Tl3BO3 in P63/m
functional: G0W0 from r²SCAN (with r²SCAN's spin-orbit coupling added)
smallest direct bandgap in single-shot GW (G₀W₀) with spin–orbit effects: 2.60 eV
calculated Eg,dir − Eg (G0W0+SOC): 0.12 eV

BaI2 in Pmn21
functional: at 0 K, r²SCAN
largest clamped electro-optic coefficient: 4.74 pm/V
largest n³r at constant strain: 29.8 pm/V
max. n³r^S/ε (ε parallel to the field): 4.31 pm/V

orthorhombic Bi2WO6 in Fmm2
functional: r²SCAN+U
ρ_calc: 9.22 g/cm³
signed distance to the hull of all other phases (positive above): 11 meV atom⁻¹
measured: Bi2WO6 (Pca21): density 9.5 g/cm³

orthorhombic VO(OH) in Cmc21
functional: r²SCAN+D4
largest atomic magnetic moment: 1.46 μB
saturation magnetic polarisation Js: 0.00 T
min(E_non-FM) − EFM: -15 meV per magnetic atom

tetragonal ScZrN in I41md
functional: r2SCAN
E_f: -1.4 eV atom⁻¹

hexagonal SrZnOS in P63mc
functional: r2SCAN
calculated smallest direct gap: 3.13 eV

LuCo3B2 in P6/mmm
functional: r²SCAN+rVV10
largest atomic magnetic moment: 0.56 μB
saturation magnetic polarisation Js: 0.05 T
absolute DOS spin polarization at EF: 5 %
min(E_non-FM) − EFM: -9 meV per magnetic atom

CuBeGe3As5 in P1
functional: r2SCAN
atomic volume: 21 Å3/atom

LaScGeH in I4/mmm
functional: PBEsol
net magnetization: 0.0 μB per atom

tetragonal ZnAl2SnAs4 in I-4, temperature: 300
functional: PET-MAD, anharmonic (SCPH), on a structure that the potential relaxed and DFT didn't
lowest static mode wavenumber in the superlattice at room temperature from SCPH using a machine-learned force field: 43 cm⁻¹
static-limit frequency of the lowest-lying mode that doubles the unit cell, from SCPH at room temperature with a machine-learned force field: 57 cm⁻¹
static frequency of the lowest Γ-point optical phonon, if polar, at room temperature from SCPH with a machine-learned potential: 79 cm⁻¹
SCPH anharmonicity score at room temperature computed with a machine-learned interatomic potential: 0.18
vibrational free energy at room temperature from SCPH with a machine-learned potential: -12.7 meV atom⁻¹
lowest temperature of dynamical stability from SCPH with an MLIP: 0.0 K

rhombohedral HoCuAl2 in R-3m
functional: r2SCAN
phonon-limited resistivity at room temperature along the most conductive direction (r2SCAN): 30.77 μΩ-cm
ratio of the largest to the smallest principal resistivity calculated with r2SCAN: 1.96
ρph(77 K) from Ziman's resistivity formula: 5.94 μΩ-cm
phonon-limited temperature coefficient of resistivity α (r2SCAN, 300 K): 0.367 % per K
Drude relaxation time at room temperature (r2SCAN): 9.8 fs
Drude plasma frequency calculated with r2SCAN: 3.69 eV

Be4ON2 in Fd-3m
functional: r2SCAN
ρ_calc: 2.74 g/cm³
signed distance to the hull of all other phases (positive above): 192 meV atom⁻¹
cohesive energy Ec: 5.47 eV atom⁻¹

CsHfS2 in R-3m, wavelength: 633, thickness: 10
functional: PBE
minimum plasma energy over polarizations: 1.09 eV
reflectivity R(λ = 633 nm): 16 %
localized surface plasmon resonance quality factor −ε1/ε2 at 633 nm: 0.00
perceptual lightness L*: 39
a* (redness/greenness): 23
b* value: -26

elpasolite-type K2LiFeF6
functional: r²SCAN+U, quasi-harmonic to first order
average linear thermal expansion coefficient at room temperature (r2SCAN+U): 32.6 10⁻⁶/K
mode-averaged Gruneisen parameter ⟨γ⟩ at room temperature calculated with r²SCAN+U: 1.78
r2SCAN+U thermal pressure coefficient at room temperature: 4.98 MPa/K

trigonal LiZnGa in P3m1
functional: PBEsol
net magnetization: 0.0 μB per atom

monoclinic KAsP2S6 in P21
functional: HSE06
calculated VBM–CBM gap: 2.9 eV

trigonal SnTe2 in P-3m1
functional: PBEsol
net magnetization: 0.0 μB per atom

orthorhombic SrCu2GeSe4 in Ama2
functional: r²SCAN+rVV10
average electron effective mass: 0.39 m_0

Ti2O3(OH)2·2H2O in Pmn21
functional: r2SCAN
calculated smallest direct gap: 3.33 eV

NaBaNiGe in Cmcm, compare: mixture
functional: BEEF-vdW
E_f (BEEF-vdW): -0.341 eV atom⁻¹
σ(ΔEf) over the BEEF-vdW ensemble: 0.062 eV atom⁻¹
spread of ΔE = E − E(competing-phase mixture): 35 meV atom⁻¹
fraction of the ensemble in which it is lower in energy than the mixture of competing phases: 12 %

monoclinic LiICl4 in C2/c
functional: r²SCAN+D4
ρ_calc: 3.01 g/cm³
signed distance to the hull of all other phases (positive above): 7 meV atom⁻¹

YAgSe2 in P3m1
functional: HSE06
calculated smallest direct gap: 2.65 eV
ρ_calc: 5.54 g/cm³
signed distance to the hull of all other phases (positive above): 6 meV atom⁻¹
measured: YAgSe2 (orthorhombic, AgErSe2 type, P212121): density 5.79 g/cm³ (X-ray density)

hexagonal KBeAs in P63/mmc
functional: r²SCAN+rVV10
E_f: -0.5 eV atom⁻¹

hexagonal KBa2Pt3Sb3 in P63/mcm
functional: r²SCAN+rVV10
ρ_calc: 7.98 g/cm³
signed distance to the hull of all other phases (positive above): 57 meV atom⁻¹
cohesive energy Ec: 4.41 eV atom⁻¹
electronic DOS g(EF): 0.98 per eV per atom